First-principles data

| compound | symmetry | method | remark | result |
|---|---|---|---|---|
| monoclinic Sn2GeZnSe4 | Pm | HSE06 | - | calculated band gap 0.57 eV |
| trigonal SrCoGaO6 | P-31c | PBEsol | - | formation enthalpy -1.35 eV/atom |
| orthorhombic RuFeCu4 | Pmmm | r2SCAN | doubtful: it includes the strain energy of another functional's geometry | formation enthalpy 0.23 eV/atom |
| tetragonal Pt5NiP | P4/mmm | LDA | doubtful: it includes the strain energy of another functional's geometry | formation enthalpy -0.21 eV/atom |